| formula | functional | remark | log10 of the backward rate constant in s⁻¹ (300 °C, per site at unit coverages) |
|---|---|---|---|
| the reaction CH2CC* → CH2* + C2* on Si/Ti-terminated Ti5Si3(0001) | harmonic transition-state theory on RPBE//rev-vdW-DF2 | the program warned about an electronic state; an adsorbed atom has sunk below the surface | -8.0 |